When the reaction Rh(acac)(cod)* → Rh(cyclo[CH2CH2CHCHCH2CHCHCH])(acac)* + H* on Rh(111) precovered with 5.7 NH per nm² (1.57 nm² cell, acac: acetylacetonate, cod: 1,5-cyclooctadiene) is calculated with harmonic transition-state theory on r²SCAN+rVV10//rev-vdW-DF2 (remark: the same calculation in rev-vdW-DF2 missed its lab check on clean surfaces' barriers; the slab's lower magnetic state isn't used; may be too fast, as any rise to the separated fragments isn't counted), the base-10 logarithm of the forward reaction rate constant in s⁻¹ at 200 °C is 1.4, the base-10 logarithm of the forward reaction rate constant in s⁻¹ at 300 °C is 3.0, the base-10 logarithm of the forward reaction rate constant in s⁻¹ at 400 °C is 4.2 and the log10 of the probability of reaction per impinging gas molecule at 300 °C, provided the layer does not block it is -2.3.